We ran SG4 on tetragonal BaLa2ZnSe5 (space group I4/mcm) and found that its cell volume per atom is 26 Å³/atom.

When Rb5AgO2Te (space group P4/mmm) is calculated with r²SCAN+D4, the ΔE_f is -1.1 eV atom⁻¹.

When orthorhombic BaCaBeSb2 (space group Cmc2_1) (-1.6% (100) biaxial strain) is calculated with HISS, the computed lowest direct bandgap is 0.834 eV, the E_strained − E_unstrained is 3.718 meV per atom and the mean in-plane stress (negative in compression) is -1.269 GPa.

When rhombohedral BaMg2As2O8 (space group R-3) (at a pressure of 1.5 GPa) is calculated with DFT-r2SCAN, the lowest optical-branch frequency at the BZ center (negative for an imaginary mode) is 88.36 cm^-1, the mean electronic dielectric constant ε_∞ is 3.027, the polarization-averaged long-wavelength refractive index is 1.740 and the birefringence (n_e − n_o) is -0.018.

When rhombohedral MgSnBr6 (space group R-3) (+1.5% (0001) biaxial strain) is calculated with evGW@r²SCAN, the computed lowest direct bandgap is 3.489 eV.

We ran PET-OMat-S (machine-learned potential) on hexagonal BaSr (space group P-6m2) and found that its ΔE_f is 0.0 eV atom⁻¹.

We ran PET-OMAD-S (machine-learned potential) on Na2SrGeBr6 (space group R3) (remark: without LO-TO splitting) and found that its maximum zone-center phonon frequency (no LO-TO splitting) is 164 cm^-1.

We ran r²SCAN+D4 on tetragonal BaCa2SiO5 (space group P-42m) and found that its mean electronic dielectric constant ε_∞ is 3.233, its polarization-averaged long-wavelength refractive index is 1.798 and its birefringence (n_e − n_o) is 0.004.

We ran DFT-r2SCAN on monoclinic Sc3AlGeO8 (space group Cm) and found that its hole conductivity effective mass (directional harmonic mean) is 2.057 m₀.

When ScHfSbO6 (space group P312) is calculated with DFT-PBEsol, the electron band mass is 0.82 m₀.

We ran DFT-PBEsol on monoclinic KBr2 (space group C2/m) (+3% (100) biaxial strain) and found that its cell parameter a is 8.423 Å, its lattice parameter b is 5.053 Å, its cell length c is 12.34 Å, its mass per unit volume is 2.678 g/cm³, its ⟨d_NN⟩ is 2.908 Å and its shortest K–neighbor distance in the first coordination shell is 3.235 Å.

When TaPt2Ag (space group P4/mmm) is calculated with DFT-r2SCAN, the mass per unit volume is 17.25 g/cm³, the ⟨d_NN⟩ is 2.766 Å, the cell parameter a is 3.398 Å, the cell length c is 5.662 Å and the mean bond length between the Ta site and its 10 nearest neighbours is 2.779 Å.